Calculated properties

Q: What does DFT-r2SCAN give for BaB3O5(OH) in P21, No. 4?
A: The enthalpy of formation is -2.54 eV atom⁻¹.

Task: estimate the DFT-r2SCAN result for NbPd3In2 in P4/mmm, No. 123.
Answer: enthalpy of formation -0.43 eV atom⁻¹

Task: estimate the DFT (LDA) result for BaLaSi4 in I-4m2.
Answer: enthalpy of formation -0.56 eV atom⁻¹

Q: What does DFT-r2SCAN give for K6Li8Sb3 in P-3m1, No. 164?
A: The enthalpy of formation is -0.49 eV atom⁻¹.

Task: estimate the DFT-r2SCAN result for ScMo2GaB4 in Pmmm, No. 47.
Answer: enthalpy of formation -0.52 eV atom⁻¹

Task: estimate the r²SCAN+rVV10 result for Ti2(CN2)N2 in P-3m1, No. 164.
Answer: enthalpy of formation -1.07 eV atom⁻¹

Task: estimate the rev-vdW-DF2 result for Sr2OsN3 in Imm2, No. 44.
Answer: enthalpy of formation -0.64 eV atom⁻¹

Task: estimate the DFT-r2SCAN result for CaAlTeBr3 in P3m1.
Answer: enthalpy of formation -1.60 eV atom⁻¹

Q: What does DFT-PBEsol give for Ca2Pt2Al in C2/c, No. 15?
A: The enthalpy of formation is -0.97 eV atom⁻¹.

Task: estimate the DFT-PBE result for Ba2PdZn in Amm2, No. 38.
Answer: enthalpy of formation -0.42 eV atom⁻¹

Task: estimate the DFT-r2SCAN result for elpasolite Cs2NaLuF6.
Answer: enthalpy of formation -3.59 eV atom⁻¹

Q: What does r²SCAN+rVV10 give for Ba2Al2GeSi in Imm2, No. 44?
A: The enthalpy of formation is -0.44 eV atom⁻¹.

Q: What does DFT-r2SCAN give for ZnHfF6 in C2/m, No. 12?
A: The enthalpy of formation is -3.51 eV atom⁻¹.

Task: estimate the rev-vdW-DF2 result for CuAsTe in P21/m, No. 11.
Answer: enthalpy of formation 0.01 eV atom⁻¹

Task: estimate the DFT-r2SCAN result for Na2Cr2O7 in C2/m, No. 12 (no spin).
Answer: enthalpy of formation -1.96 eV atom⁻¹
Experimentally, Na2Cr2O7 (P-1) has a formation enthalpy of -1978.6 kJ/mol, or -1.8643 eV/atom (298 K).

Q: What does r²SCAN+rVV10 give for CoSc(BO3)2 in P21/c?
A: The enthalpy of formation is -2.60 eV atom⁻¹.

Task: estimate the HSE06+D3 result for InAlS3 in P21.
Answer: enthalpy of formation -0.93 eV atom⁻¹

Q: What does DFT-PBEsol give for LiCaHg in P-6m2, No. 187?
A: The enthalpy of formation is -0.38 eV atom⁻¹.

Task: estimate the vdW-DF-cx result for NbMoTe in P4/nmm.
Answer: enthalpy of formation -0.15 eV atom⁻¹

Q: What does DFT-r2SCAN give for BaAuPb3 in C2/m, No. 12?
A: The enthalpy of formation is -0.44 eV atom⁻¹.

Q: What does HSE06+D3 give for ScI3 in R-3, No. 148?
A: The enthalpy of formation is -1.43 eV atom⁻¹.
Experiment gives it a formation enthalpy of -531.7 kJ/mol (298 K).

Task: estimate the DFT-r2SCAN result for RbHgScSe3 in Cmcm, No. 63.
Answer: enthalpy of formation -1.29 eV atom⁻¹

Q: What does DFT-r2SCAN give for CaY2Sb2Te3 in I4/mmm, No. 139?
A: The enthalpy of formation is -1.35 eV atom⁻¹.

Q: What does r²SCAN+rVV10 give for rhombohedral Bi2Te3 in R-3m?
A: The enthalpy of formation is -0.27 eV atom⁻¹.
In the lab, it shows a formation enthalpy of -77.4 kJ/mol (298 K).